(0001)-oriented rhombohedral Cu15Y2 surface [R-3m], slab: large
functional: RPBE
adsorption energy of H by RPBE: 0.10 eV
adsorption energy of S by RPBE: -0.78 eV
adsorption energy of H less that of S by RPBE: 0.88 eV

(100)-oriented cubic NiCo28 surface [I-43m]
functional: RPBE
adsorption energy of H by RPBE: -0.41 eV

MgPdAu6 [Fmmm]
functional: RPBE
adsorption energy of H by RPBE: 0.00 eV
adsorption energy of CO by RPBE: -0.87 eV
adsorption energy of H less that of CO by RPBE: 0.86 eV

HfPt6Sn [R-3m], (0001) surface, slab: large
functional: RPBE
adsorption energy of H by RPBE: -0.33 eV
adsorption energy of OH by RPBE: 0.56 eV
adsorption energy of H less that of OH by RPBE: -0.88 eV

Co2NiSi6 [Immm], slab: large
functional: RPBE
adsorption energy of H by RPBE: -0.21 eV

(110)-oriented tetragonal GaMnAg2Se4 surface [I-4], slab: large
functional: RPBE
remark: relaxed again to a volume 8% larger than its try's
adsorption energy of H by RPBE: -0.10 eV
adsorption energy of CO by RPBE: -0.19 eV
adsorption energy of H less that of CO by RPBE: 0.09 eV

Mg2Zr3Sn3N [P63/mcm], (10-10) surface, slab: large
functional: RPBE
adsorption energy of H by RPBE: -0.23 eV

SmCo2P2 [Pnma], (001) surface
functional: RPBE
adsorption energy of H by RPBE: -0.76 eV
adsorption energy of N by RPBE: -0.34 eV
adsorption energy of H less that of N by RPBE: -0.42 eV

(001)-oriented tetragonal RuNdSiH surface [P4/nmm]
functional: RPBE
adsorption energy of H by RPBE: -0.15 eV

(130)-oriented orthorhombic Co2CuO3 surface [Immm]
functional: RPBE
remark: relaxed again into space group C2/m
adsorption energy of H by RPBE: -0.52 eV

(010)-oriented orthorhombic Al15Ga2Nb5 surface [Cmmm], slab: large
functional: RPBE
adsorption energy of H by RPBE: -0.11 eV
adsorption energy of N by RPBE: -1.18 eV
adsorption energy of H less that of N by RPBE: 1.07 eV

ScNi4P3 [P4/mmm], (102) surface
functional: RPBE
adsorption energy of H by RPBE: 0.32 eV
adsorption energy of S by RPBE: -1.15 eV
adsorption energy of H less that of S by RPBE: 1.47 eV

Ni7Cu4Al [Pmmm], (120) surface
functional: RPBE
adsorption energy of H by RPBE: -0.58 eV
adsorption energy of OH by RPBE: -0.18 eV
adsorption energy of H less that of OH by RPBE: -0.40 eV

orthorhombic Ga3Cu12Rh [Pmm2]
functional: RPBE
adsorption energy of H by RPBE: -0.28 eV
adsorption energy of CH3 by RPBE: 1.06 eV
adsorption energy of H less that of CH3 by RPBE: -1.34 eV

(108)-oriented tetragonal Hg7TiMg8 surface [P4mm]
functional: RPBE
adsorption energy of H by RPBE: -0.42 eV

(110)-oriented full-Heusler MnCo2Ge surface, slab: large
functional: RPBE
adsorption energy of H by RPBE: -0.75 eV
adsorption energy of N by RPBE: -0.73 eV
adsorption energy of H less that of N by RPBE: -0.02 eV

(021)-oriented monoclinic CuRh7Ge8 surface [Pm], slab: large
functional: RPBE
adsorption energy of H by RPBE: -0.18 eV
adsorption energy of CO by RPBE: -1.02 eV
adsorption energy of H less that of CO by RPBE: 0.84 eV

(110)-oriented cubic AlGaNi2 surface [Fm-3m], slab: large
functional: RPBE
adsorption energy of H by RPBE: -0.21 eV

(001)-oriented tetragonal NiCuO2 surface [I4_1/amd]
functional: RPBE
adsorption energy of H by RPBE: -0.68 eV
adsorption energy of OH by RPBE: 1.09 eV
adsorption energy of H less that of OH by RPBE: -1.77 eV

MgNiAs [Pnma], (210) surface
functional: RPBE
adsorption energy of H by RPBE: -0.21 eV

(111)-oriented tetragonal Ga2ZnHf surface [P4/mmm], slab: large
functional: RPBE
adsorption energy of H by RPBE: -0.23 eV

(100)-oriented cubic BiPtSb surface [P2_13]
functional: RPBE
adsorption energy of H by RPBE: 0.13 eV

Hf4Zr2Sn3N4 [P-6m2], (0001) surface, slab: large
functional: RPBE
adsorption energy of H by RPBE: 0.36 eV

delta-AuSn [P63/mmc]
functional: RPBE
adsorption energy of H by RPBE: 0.33 eV
adsorption energy of S by RPBE: -0.10 eV
adsorption energy of H less that of S by RPBE: 0.43 eV

(110)-oriented tetragonal Nb5S4 surface [I4/m]
functional: RPBE
adsorption energy of H by RPBE: 0.06 eV

Ga4Se3S [P63mc], (11-20) surface
functional: RPBE
adsorption energy of H by RPBE: 0.19 eV

(101)-oriented tetragonal AlPt4Mn3 surface [I4/mmm]
functional: RPBE
adsorption energy of H by RPBE: -0.28 eV
adsorption energy of OH by RPBE: -0.39 eV
adsorption energy of H less that of OH by RPBE: 0.11 eV

(101)-oriented tetragonal Ni16Fe7B6 surface [I4/mmm]
functional: RPBE
adsorption energy of H by RPBE: -0.54 eV
adsorption energy of OH by RPBE: -0.30 eV
adsorption energy of H less that of OH by RPBE: -0.25 eV

(001)-oriented triclinic Cu12AsSe5 surface [P1], slab: large
functional: RPBE
remark: relaxed again to a c axis 6% longer than its try's
adsorption energy of H by RPBE: 0.49 eV
adsorption energy of CO by RPBE: -0.29 eV
adsorption energy of H less that of CO by RPBE: 0.78 eV

Ti6Ta3Au4C6 [R-3m], (0001) surface, slab: large
functional: RPBE
adsorption energy of H by RPBE: 0.44 eV

TaRu7 [P-6m2], (0001) surface
functional: RPBE
adsorption energy of H by RPBE: -0.58 eV

(0001)-oriented hexagonal Na2P surface [P-6m2]
functional: RPBE
adsorption energy of H by RPBE: -0.12 eV
adsorption energy of OH by RPBE: -0.14 eV
adsorption energy of H less that of OH by RPBE: 0.02 eV